| Formula | Space group | Theory | Calculated band gap [eV] |
|---|---|---|---|
| half-Heusler ScNiBi | F-43m | GW (G0W0@PBE) | 0.50 |